First-principles data

SrPt2Ge (10-10) surface (space group P63/mmc), 11.3 Å film by r2SCAN → electronic density of states near the Fermi level (within about 0.2 eV) 0.425 states/eV per atom
Sc5GeS4 (space group I4/m) by r²SCAN+D3(BJ)-ATM → electronic density of states near the Fermi level (within about 0.2 eV) 0.428 states/eV per atom
Ru2IrCuAl2 (space group P4/mmm), (101) surface, 8.4 Å film by BEEF-vdW → electronic density of states near the Fermi level (within about 0.2 eV) 1.101 states/eV per atom
TaCuZn2 (110) surface (space group P4/mmm), 3.9 Å film by r2SCAN → electronic density of states near the Fermi level (within about 0.2 eV) 0.493 states/eV per atom
In3BiTe4 (100) surface (space group I4/mmm), 9.4 Å film by PBEsol → electronic density of states near the Fermi level (within about 0.2 eV) 0.579 states/eV per atom
LaRu2B2, slab model of the (010) surface, about 9 Å thick by HISS → electronic density of states near the Fermi level (within about 0.2 eV) 0.318 states/eV per atom
Sc5Fe (100) surface (space group C2/m), 15.3 Å film by vdW-DF-C09 → electronic density of states near the Fermi level (within about 0.2 eV) 1.368 states/eV per atom
LaNb2Al4 (100) surface (space group I4/mmm), 14.0 Å film by SG4 → electronic density of states near the Fermi level (within about 0.2 eV) 0.732 states/eV per atom
La2CuZnSi2 (space group P-6m2) by AM05 → electronic density of states near the Fermi level (within about 0.2 eV) 0.870 states/eV per atom
Sc4HfAl2 (space group R-3m), (10-11) surface, 8.2 Å film by r2SCAN → electronic density of states near the Fermi level (within about 0.2 eV) 1.382 states/eV per atom
WCo (space group R-3m), (10-10) surface, 6.2 Å film by HSE06 → electronic density of states near the Fermi level (within about 0.2 eV) 0.440 states/eV per atom, spin polarisation of the electronic states near the Fermi level 1.27 %, max. atomic spin moment ms 2.110 Bohr magnetons
MgScIr2Ga2 (space group P-3m1) by optB88-vdW → electronic density of states near the Fermi level (within about 0.2 eV) 0.279 states/eV per atom